## interstitial O near the interface of monoclinic HfO2(001) on amorphous SiO2, 0.3 Å into the monoclinic HfO2 from interface 2, bonded to 2 O at charge +2, bonded to 2 Hf + 1 Si at charge -2, Fermi level at the VBM of monoclinic HfO2, against O2 molecules
HSE06 results
remark: one site in one model; not checked against measurements
formation energy, charge state +2: -1.54 eV
formation energy, charge state 0: 0.94 eV
formation energy, charge state -1: 3.75 eV
formation energy, charge state -2: 5.96 eV

## CH2C adsorbed on Al-terminated D023-ZrAl3(110)
rev-vdW-DF2 results
remark: this method missed its lab check
formation energy with CH₄(g) and H₂(g) as reference states: 2.23 eV

## adsorbed HfH(NH₂) on Hf/N-terminated HfN(100)
r²SCAN+rVV10//rev-vdW-DF2 results
remark: the same calculation in rev-vdW-DF2 missed its lab check
energy of formation from Hf(s) and NH₃(g): -1.48 eV

## extra O atom at an interstitial site near the amorphous Al₂O₃/amorphous InGaZn₄O₇ interface, 4.4 Å into the amorphous Al2O3 from interface 1, bonded to 3 Al at charge +2, bonded to 4 Al at charge -2, Fermi level at the VBM of amorphous InGaZn4O7, against O2 molecules
r²SCAN results
remark: one site in one model; the defect moves or rebonds away from this site; its depth differs with its charge; not checked against measurements
formation energy, charge state +1: 0.79 eV